Y2BiO2 (I4/mmm)
functional: DFT-HSE06
density of states within about 0.2 eV of the Fermi level: 0.098 states/eV per atom

Sc2PtCuAl4 (Amm2)
functional: DFT-HSE06
calculated band gap: 0.00 eV

Zr3Cu2 (I4/mmm)
functional: SevenNet-l3i5 (machine-learned potential)
bulk modulus: 90 GPa

Ca2PtO4 (Pbam)
functional: vdW-DF-cx
formation energy: -2.36 eV/atom